First-principles data

Compound & Space group & System & Theory & Remark & Result \\
\hline
ordered Hf$_{0.5}$Zr$_{0.5}$IrCoCd & P$\bar{4}$m2, tetragonal & - & hybrid DFT (HSE06) & - & calculated band gap E$_g$ 0.0 eV \\
Hf$_2$Ir$_3$Ni$_3$ & Pmmm, orthorhombic & (010)-plane biaxial strain: +1.5% & DFT-PBEsol & - & atomic volume 14 Å^3/atom \\
KScTe$_2$ & P6$_3$/mmc, hexagonal & - & DFT (r2SCAN) & - & elastic modulus C$_{13}$ 18.50 GPa; elastic modulus C$_{33}$ 57.87 GPa; elastic modulus C$_{44}$ 19.33 GPa; ν (Hill average) 0.248; polycrystalline P-wave velocity 3.723 km/s; speed of sound (shear waves, polycrystal) 2.156 km/s \\
CaBF$_5$ & Pmn2$_1$, orthorhombic & - & DFT (r2SCAN) & - & strong-absorption onset (α = 10 μm⁻¹) 9.216 eV; spectral reflectance at 589 nm 3.275 %; n at 589 nm 1.442; k at 589 nm 0.000; n at 193 nm 1.526; k at 193 nm 0.000 \\
cesium hexafluoroaluminate & Fm$\bar{3}$m, cubic & - & hybrid DFT (HSE06) & - & enthalpy of formation -3.3 eV/atom \\
Fe$_4$PtNi & P6/mmm, hexagonal & (0001)-plane biaxial strain: -1% & PET-OMat-S (machine-learned potential) & - & total energy per atom referenced to zero strain 4.860 meV atom⁻¹; half-trace of the in-plane stress tensor (compression negative) -6.872 GPa \\
molybdenum diselenide & C2/m, monoclinic & 2 GPa & GFN1-xTB (tight binding) & doubtful: it relaxed to a cell whose proportions differ from the given one's by over 8% & atomic volume 20 Å^3/atom \\
S & P-1 & - & PBEsol+D3 & - & m$_e$* 1.04 m_e \\